clean TiN(100) slab, O atom (in C4H10O3P; bonded to P, and to Ti of the surface; one of 2 alike) of reacted BuPO3H2 (split into C4H10O3P (on Ti) and H (on Ti)), coverage 0.56 per nm² by RPBE ΔSCF on r2SCAN+rVV10 geometries (remark: not checked against measurements; other products may be lower) => core-level O 1s binding-energy shift (relative to O bonded to P in gaseous BuPO3H2, after adding the adsorbate-free surface's work function) -2.60 eV
m-hafnium(IV) oxide, complex of hafnium-site lanthanum and hafnium-site tin, charge -1, atom: O with 3 Hf at 2.04 to 2.16 Å, 2.7 Å from the defect by r2SCAN ΔSCF (remark: such values missed their lab check) => O 1s BE shift referenced to the same crystallographic site in the pristine host -0.89 eV, O 1s BE shift referenced to the mean over O sites in the pristine host -0.64 eV, O 1s BE shift due to initial-state effects, relative to the same lattice site in the pristine bulk -0.87 eV, core-hole screening component of the oxygen 1s XPS chemical shift vs. the same crystallographic site in the defect-free crystal -0.02 eV
wurtzite beryllium monoxide (space group P6₃mc, hexagonal), complex of an oxygen vacancy and a hydrogen interstitial, charge -3, atom: O with 3 Be at 1.52 to 1.57 Å, 2.1 Å from the defect by PBEsol ΔSCF on r2SCAN geometries (remark: such values missed their lab check) => O 1s core-level shift relative to the perfect crystal -3.31 eV
1L WSe₂ covered by amorphous HfO₂, O atom (bonded to 3 Hf at 2.08 to 2.21 Å; 3.9 Å from the defect's centre; 2.8 Å into the amorphous HfO2 from the interface) at an O vacancy (charge 0; 1.5 Å into the amorphous HfO2 from the interface) in a stack by r2SCAN ΔSCF on HSE06+D3(BJ) geometries (remark: atoms' shifts narrowly missed their lab check; one small model of the interface) => defect-induced shift in the O 1s binding energy of the same atom -0.11 eV